First-principles data

At the HSE06 level, Eu2UO5 (space group C2/c) shows a theoretical band gap of 0.17 eV. According to HSE06, Li$_2$Fe$_3$SbO$_8$ (space group #186) has a theoretical band gap of 3.00 eV. At the r2SCAN level, Sc$_2$Pt$_2$Zn$_{15}$ (space group #166) shows a theoretical band gap of 0.00 eV. At the r²SCAN+rVV10 level, C$_{24}$H$_{22}$CoN$_8$O$_4$S$_2$ (space group #2) shows a theoretical band gap of 1.43 eV.